Q: What does PET-MAD-S 1.6 (machine-learned potential) give for a neutral Zn vacancy in YZnGa2 (P4/mmm) (32-atom cell, from the pure elements)?
A: The formation energy E_f is 0.86 eV.

Q: What does PBEsol give for a V_Be× center (12-fold site) in Be17Hf2 (#166) (38-atom cell, Be-rich growth conditions)?
A: The formation energy E_f is 2.01 eV.

Q: What does MACE-MPA-0 (machine-learned potential) give for a Zn_i× center in Ca2Pt4ZnSn3 (#115) (30-atom supercell, elemental reference states)?
A: The formation energy E_f is 0.93 eV.

Q: What does optPBE-vdW give for a V_Al× center (site 1 of 3) in Ru6Al5P (#71) (24-atom supercell, elemental reference states) (remark: doubtful: it includes the strain energy of another functional's geometry)?
A: The formation energy E_f is 3.07 eV.

Q: What does PBEsol give for a neutral Mg-on-Pd antisite (6-fold site) in MgZrPd (P31m) (27-atom cell, from the pure elements)?
A: The formation energy E_f is 2.36 eV.

Q: What does PET-OMat-S (machine-learned potential) give for a Zr_Hf× center in Co6Hf2ZrSi6 (#12) (30-atom supercell, elemental reference states)?
A: The formation energy E_f is -0.23 eV.

Task: estimate the r2SCAN+D3(BJ) result for a Se_Te× center in a sheet of Hf3S2SeTe3 (36-atom supercell, elemental reference states).
Answer: formation energy E_f -0.91 eV

Q: What does r²SCAN give for a V_O× center in CaCu7O12 (#204) (40-atom supercell, elemental reference states)?
A: The formation energy E_f is 0.88 eV.

Q: What does r2SCAN+SOC give for a Ga_P× center (site 3 of 3) in Ga6P5Sb (#8) (36-atom supercell, elemental reference states) (remark: doubtful: it includes the strain energy of another functional's geometry)?
A: The formation energy E_f is 1.72 eV.

Q: What does r²SCAN give for an Au_Hf× center in Hf2Au8Zn (#12) (33-atom supercell, elemental reference states)?
A: The formation energy E_f is 2.08 eV.

Q: What does r2SCAN+SOC give for a V_Y× center (7-fold site) in Y4RuIr2 (#166) (28-atom supercell, elemental reference states) (remark: doubtful: it includes the strain energy of another functional's geometry)?
A: The formation energy E_f is 4.27 eV.

Task: estimate the r²SCAN result for a Cu_In× center in Cu4InSb (#216) (24-atom supercell, elemental reference states) (remark: doubtful).
Answer: formation energy E_f -0.01 eV